Calculated properties

Calculations on CaMg$_2$N$_2$ (No. 164) with r2SCAN meta-GGA yield a wavenumber of the lowest-lying optical phonon at the Brillouin zone centre (negative if imaginary) of 190.6 cm⁻¹.
Calculations on NbMo$_3$N$_4$ (No. 10) with r2SCAN meta-GGA yield a shortest N–neighbor distance in the first coordination shell of 2.173 Å and a longest center-to-vertex distance in the N coordination polyhedron of 2.202 Å.
With PET-MAD-S 1.6+D3(BJ) (machine-learned potential), we obtain for In$_3$Ga$_3$AlP$_7$ (No. 160) a heat of formation of -0.4 eV per atom.
With DFT-LDA, we obtain for GaBP$_2$ (No. 115) (remark: doubtful: the gap is so narrow that the bands may be inverted) a hole eff. mass (directional harmonic avg.) of 0.242 m0.
With DFT (PBE), we obtain for YLuO$_3$ (No. 156) ((0001) biaxial strain, ε = +1.5%) a static dielectric constant ε$_0$ of 24.
Calculations on EuNb$_2$O$_6$ (No. 123) (-1% axial strain in the [001] direction) with SevenNet-0 (machine-learned potential) yield a cell volume per atom of 14 Å³ per atom.
Calculations on a sheet of ordered GeTe$_{0.75}$Se$_{0.25}$ with HSEsol yield a calculated band gap of 1.3 eV.
With r2SCAN meta-GGA, we obtain for ZrNb$_5$N$_6$ (No. 65) (P = 9 GPa) an electronic DOS in a window of about ±0.4 eV centered on the Fermi energy of 0.417 states/eV per atom.
With HSE06@PBE, we obtain for Zr$_3$Si$_5$C$_8$ (No. 81) a calculated band gap of 1.2 eV.
Calculations on ordered In$_{0.5}$Al$_{0.5}$N (No. 156) with DFT (PBE) (remark: doubtful) yield a relative permittivity ε$_r$ (electronic contribution, averaged over directions) of 6.304 and a directionally averaged long-wavelength refractive index of 2.511.
Calculations on In$_2$AlP$_2$As (No. 156) (P = 1 GPa) with PBE+D4 yield a cell volume per atom of 24 Å³ per atom.
With WC, we obtain for ordered Cs$_{0.25}$K$_{0.75}$Cl (No. 221) ((001) biaxial strain, ε = +0.8%) a calculated band gap of 4.6 eV.